Simulation summary

## HfZrN2 (P-6m2), (11-20) slab, 4.7 Å thick
vdW-DF-C09 results
electronic density of states near the Fermi level (within about 0.2 eV): 0.629 states/eV per atom

## CaGa2 (P6_3/mmc), (10-10) slab, 7.8 Å thick
PBE results
electronic density of states near the Fermi level (within about 0.2 eV): 0.740 states/eV per atom

## La2SbBi (R-3m), (11-20) slab, 9.2 Å thick
PBE results
remark: doubtful
electronic density of states near the Fermi level (within about 0.2 eV): 0.261 states/eV per atom

## Fe, (111)-oriented slab, thickness ≈ 8 Å
LDA results
electronic density of states near the Fermi level (within about 0.2 eV): 0.890 states/eV per atom
spin polarisation in the vicinity of the Fermi level: -30.36 %
largest on-site spin moment: 3.002 Bohr magnetons

## Ga2CO (P3m1), (11-20) slab, 6.7 Å thick
PBE results
remark: doubtful
electronic density of states near the Fermi level (within about 0.2 eV): 0.084 states/eV per atom

## TiSb2 (I4/mcm)
PBE results
remark: doubtful
electronic density of states near the Fermi level (within about 0.2 eV): 0.280 states/eV per atom

## hcp Ag, (10-10) slab, 9.9 Å thick
PBEsol results
electronic density of states near the Fermi level (within about 0.2 eV): 0.289 states/eV per atom

## MoNbAs2 (P-3m1), (10-10) surface, 8.6 Å film
PBEsol results
electronic density of states near the Fermi level (within about 0.2 eV): 0.767 states/eV per atom

## Hf3C2N, (001)-oriented slab, thickness ≈ 14 Å
PBEsol results
electronic density of states near the Fermi level (within about 0.2 eV): 0.163 states/eV per atom

## V5S4 (I4/m), (110) slab, 12.5 Å thick
r²SCAN results
electronic density of states near the Fermi level (within about 0.2 eV): 0.828 states/eV per atom

## MnNi2Si (Fm-3m), (110) slab, 6.0 Å thick
PBE results
electronic density of states near the Fermi level (within about 0.2 eV): 0.548 states/eV per atom
spin polarisation in the vicinity of the Fermi level: -10.86 %
largest on-site spin moment: 3.786 Bohr magnetons

## hexagonal Pd2Ge (P-62m)
rev-vdW-DF2 results
electronic density of states near the Fermi level (within about 0.2 eV): 0.209 states/eV per atom

## SnGe4C (P3m1), (11-20) slab, 3.9 Å thick
PW91 results
electronic density of states near the Fermi level (within about 0.2 eV): 0.711 states/eV per atom

## orthorhombic PtGe, (100) slab, 11.5 Å thick
LDA results
electronic density of states near the Fermi level (within about 0.2 eV): 0.346 states/eV per atom

## WP2 (Cmc21)
LDA results
electronic density of states near the Fermi level (within about 0.2 eV): 0.178 states/eV per atom

## CoNiB2 (Pmn21), (100) surface, 8.9 Å film
PBEsol results
electronic density of states near the Fermi level (within about 0.2 eV): 0.557 states/eV per atom

## HfZrSe3Te (Pm), 2D sheet, 2-layer stack
r2SCAN+rVV10 results
remark: doubtful
electronic density of states near the Fermi level (within about 0.2 eV): 0.067 states/eV per atom

## TiNbC (P3m1), (11-20) slab, 7.7 Å thick
PBEsol results
electronic density of states near the Fermi level (within about 0.2 eV): 0.840 states/eV per atom

## Sn3PtTe8 (P-3m1), (10-10) slab, 3.7 Å thick
PBEsol results
electronic density of states near the Fermi level (within about 0.2 eV): 0.266 states/eV per atom

## Na (P6_3/mmc), (0001) slab, 15.5 Å thick
r2SCAN+D3(BJ) results
electronic density of states near the Fermi level (within about 0.2 eV): 0.473 states/eV per atom

## TaC, (001)-oriented slab, approximately 9 Å thick, with Hf on the outermost Ta sites
PW91 results
electronic density of states near the Fermi level (within about 0.2 eV): 0.258 states/eV per atom

## TiNbO4 (I-4m2), (100) surface, 3.9 Å film
PBE results
electronic density of states near the Fermi level (within about 0.2 eV): 0.442 states/eV per atom
largest on-site spin moment: 0.000 Bohr magnetons

## VSnSe4 (P2/m)
PBE results
electronic density of states near the Fermi level (within about 0.2 eV): 0.562 states/eV per atom
spin polarisation in the vicinity of the Fermi level: 53.16 %
largest on-site spin moment: 1.171 Bohr magnetons

## WAlN2 (P3m1)
PBEsol results
electronic density of states near the Fermi level (within about 0.2 eV): 0.664 states/eV per atom
mean magnitude of the group velocity on the Fermi surface: 2.460 10⁵ m/s
GH: 103.8 GPa
isotropic Young's modulus in the Voigt–Reuss–Hill (VRH) scheme: 274.3 GPa
single-crystal elastic constant C11: 391.4 GPa
single-crystal elastic constant C12: 161.1 GPa

## Ca2GaSb (Amm2), (010) surface, 4.6 Å film
PBE+D4 results
electronic density of states near the Fermi level (within about 0.2 eV): 0.918 states/eV per atom

## NaAlGe (P4/nmm)
PBEsol results
electronic density of states near the Fermi level (within about 0.2 eV): 0.149 states/eV per atom

## AuGa2, (111)-oriented slab, thickness ≈ 14 Å
PBE results
remark: doubtful
electronic density of states near the Fermi level (within about 0.2 eV): 0.348 states/eV per atom

## Al (Fm-3m)
LDA results
electronic density of states near the Fermi level (within about 0.2 eV): 0.390 states/eV per atom
mean magnitude of the group velocity on the Fermi surface: 15.13 10⁵ m/s

## Zr5CN4 (I4/mmm), (110) surface, 6.9 Å film
LDA results
electronic density of states near the Fermi level (within about 0.2 eV): 0.265 states/eV per atom

## ZrSnS2Se2 (Pm), 2D sheet, 2-layer stack
r²SCAN results
electronic density of states near the Fermi level (within about 0.2 eV): 0.123 states/eV per atom

## ZrTiSi2, (100) film, about 8 Å thick (on the ordered crystal's own axes), with V for the outermost Ti
PBE results
electronic density of states near the Fermi level (within about 0.2 eV): 0.644 states/eV per atom
spin polarisation in the vicinity of the Fermi level: 18.80 %
largest on-site spin moment: 1.163 Bohr magnetons

## TaNb3Ru4, (010) film, about 12 Å thick (on the ordered crystal's own axes), with V for the outermost Nb
PBEsol results
electronic density of states near the Fermi level (within about 0.2 eV): 0.854 states/eV per atom